Computed values

Within r²SCAN with HSE06 band edges, a W vacancy (VW) in WCa3O6 (R-3) (site 3a at 0 0 0, in the growth that favours it most) is found to have a formation energy in the +4 charge state with the Fermi level at the valence band maximum of 3.95 eV, a formation energy in the +3 charge state with the Fermi level at the valence band maximum of 3.90 eV, a formation energy in the +2 charge state with the Fermi level at the valence band maximum of 4.75 eV, a formation energy in the +1 charge state with the Fermi level at the valence band maximum of 6.43 eV, a formation energy in the 0 charge state with the Fermi level at the valence band maximum of 8.33 eV and a formation energy in the -1 charge state with the Fermi level at the valence band maximum of 10.62 eV.
Within r2SCAN, aluminate sodalite Al6Ca4O12S (at 300 K) is found to have a cutoff frequency for 50% of the phonon heat transport in 100 nm grains of 99 cm⁻¹ and a cutoff frequency for 90% of the phonon heat transport in 100 nm grains of 364 cm⁻¹.
NbSeCl3 (P2/c) was studied in HSE06 + SOC, where its Seebeck coefficient along the maximum-conductivity direction at zero doping and T = 900 K equals -342 uV/K.
Within r²SCAN + SOC, In5Sr3 (Cmcm) (remark: The undoped crystal's own electrons and holes change the coefficient by 10 μV/K or more up to 10²¹ per cm³ at 300 K, up to 10²¹ at 600 K and up to 10²¹ at 900 K, and the second set's often at heavier doping and lower temperature too. Those values hang on the overlap, and on giving electrons and holes the same relaxation time. r2SCAN can close a real gap. HSE06 gives these bands no gap) is found to have a S (undoped, τ ∝ 1/DOS, 300 K) of 0 uV/K, a S (undoped, τ ∝ 1/DOS, 600 K) of 4 uV/K and a S (undoped, τ ∝ 1/DOS, 900 K) of 7 uV/K.